Q: What does WC give for rubidium silver iodide (RbAg₃I₆) in Cmmm, No. 65 (remark: doubtful: it includes the strain energy of another functional's geometry)?
A: The formation energy is -0.58 eV per atom.

Q: What does TM give for TlSbSe in Cm, No. 8 (remark: doubtful: it includes the strain energy of another functional's geometry)?
A: The formation energy is -0.14 eV per atom.

Task: estimate the PBEsol result for Ag₂SbScSe₄ in Ama2, No. 40.
Answer: formation energy -0.44 eV per atom

Q: What does r2SCAN give for ordered In₀.₅Al₃.₅NP₃ in Pmm2, No. 25?
A: The formation energy is -0.64 eV per atom.

Q: What does r2SCAN give for Sc₄AsTeSeS in Imma, No. 74 (ordering with Imma symmetry, 100% of pairs unlike)?
A: The formation energy is -1.75 eV per atom.

Task: estimate the PET-OMat-S (machine-learned potential) result for lead cadmium mercury selenide (PbCd₂HgSe₄) in Aem2, No. 39.
Answer: formation energy -0.44 eV per atom

Q: What does PBEsol give for Zr2IrRu3 in R-3m?
A: The formation energy is -0.44 eV per atom.

Q: What does rev-vdW-DF2 give for titanium tin platinum telluride (TiSn₂Pt₂Te₁₀) in P3m1, No. 156?
A: The formation energy is -0.32 eV per atom.

Task: estimate the PBEsol result for the La-Ga-Sn compound La₅Ga₂Sn in I4/mcm, No. 140.
Answer: formation energy -0.56 eV per atom

Task: estimate the BLYP result for CaMgSn2O6 in Pmn21 (remark: doubtful: it includes the strain energy of another functional's geometry).
Answer: formation energy -2.04 eV per atom

Q: What does RPA@PBEsol give for TiFeGe in P63/mmc (remark: doubtful: it includes the strain energy of another functional's geometry)?
A: The formation energy is -0.41 eV per atom.

Q: What does optB86b-vdW give for zinc germanide (Zn₂Ge₃) in C2/m, No. 12?
A: The formation energy is 0.17 eV per atom.